DFT results

At the rev-vdW-DF2 level, the band of the Si-O stretch of OH bonded to Si (mixed with the bend of OH bonded to Si; the lower in wavenumber of 2 such; 2 modes per cell) at the reacting site after the step O-H* + SiMe3(OEt) → O-SiMe2(OEt)* + CH4 on (101)-oriented alpha-cristobalite SiO2 with 4.9 Q3 Si-OH surface sites per nm² (supercell cross-section 1.6 nm²) (remark: not checked against measurements; the product may have lower forms) shows an infrared intensity (per cell, field normal to the surface) of 210 km/mol.

According to PBEsol, the band of the antisymmetric C-H stretch of CH3 bonded to S (2 modes per cell) at the reacting site after the step OH* + MeSO3H → O3SMe* + H2O on hydroxyl-terminated monoclinic HfO2(-111) with 2.3 terminal and 2.3 bridged OH per nm² (supercell cross-section 1.3 nm²) (remark: not checked against measurements; the product may have lower forms) has an infrared intensity (per cell, field normal to the surface) of 0.3 km/mol.

At the r2SCAN+rVV10 level, the band of the rock of CH3 bonded to O (2 modes per cell) at the reacting site after the step MeOH → OMe* + H* (MeOH dissociates at a bond to H) on Ru(0001) with 0.25 ML of O in hcp hollows, (2×2) (supercell cross-section 1.0 nm²) (remark: not checked against measurements; the product may have lower forms) shows an infrared intensity (per cell, field normal to the surface) of 0.1 km/mol.

According to PBEsol, the band of the Ge-B stretch of BH2 bonded to Ge and Si (mixed with the wag of BH2 bonded to Ge and Si; bend of SiH bonded to B and two Si; the higher in wavenumber of 2 such; one mode per cell) at the reacting site after the step BH3(g) → BH2* + H* (at the two atoms of one dimer (bare Si and bare Ge)) on Si(001)-2×1 with all other surface sites capped by H (supercell cross-section 2.4 nm²) (remark: not checked against measurements; other bonds also changed, which the equation doesn't show; the product may have lower forms) has an infrared intensity (per cell, field normal to the surface) of 0.7 km/mol.

At the r2SCAN+rVV10 level, the band of the C-H stretch of CH bonded to two C and Ru (5 modes per cell) at the reacting site after the step N-H* + RuCp2 → N-Ru(C5H5)* + CpH on β-Si3N4(0001) with 6.0 NH2/nm² and 6.0 NH/nm² (supercell cross-section 1.5 nm²) (remark: not checked against measurements; the product may have lower forms) shows an infrared intensity (per cell, field normal to the surface) of 4.7 km/mol.

According to PBEsol, the band of the antisymmetric W-F stretch of F bonded to W (the higher in wavenumber of 2 such; 2 modes per cell) at the reacting site after the step O-WF5* + H2O → O-WF4(OH)* + HF (earlier: WF6 binds at O-H and loses F as HF) on amorphous InGaZnO4 with 6.9 OH per nm² (1.2 nm² cell) (remark: not checked against measurements; one small patch, and a learned potential made the glass; the product may have lower forms; less sure, as it couples to atoms that were held) has an infrared intensity (per cell, field normal to the surface) of 15 km/mol.

According to rev-vdW-DF2, the band of the antisymmetric deformation of CH3 bonded to Ir (mixed with the antisymmetric deformation of CH3 bonded to Pt; 2 modes per cell) at the reacting site after the step Pt(MeCp)Me3 → Pt(MeCp)Me2* + Me* on bare Ir(111) (1.0 nm² cell) (remark: not checked against measurements; other bonds also changed, which the equation doesn't show; the product may have lower forms) has an infrared intensity (per cell, field normal to the surface) of 0.8 km/mol.

At the PBEsol level, the band of the bend of OH bonded to three La (the highest in wavenumber of 4 such; one mode per cell) at the reacting site before the step O-H* + HfCl4 → O-HfCl3* + HCl on hexagonal La2O3(0001) hydroxylated to 10.0 OH groups per nm² (supercell cross-section 1.2 nm²) (remark: not checked against measurements; one of several forms of this termination) shows an infrared intensity (per cell, field normal to the surface) of 0.6 km/mol.